{"compound": "6-cation-layer free-standing (101̄0) slab of hexagonal wurtzite AlN (P63mc)", "system": "3×2 lateral cell (92 Å²), no adsorbates, 1 substitutional Ga at Al sites, dopants in the film centre", "method": "r²SCAN+rVV10", "remark": "not checked against measurements", "average ECN of Ga": 4.0, "average bond length d_avg at the Ga site [Å]": 1.943, "average Bader charge of Ga [e]": 1.61, "mean change in the vectors of bonds distant from the dopant sites [Å]": 0.00}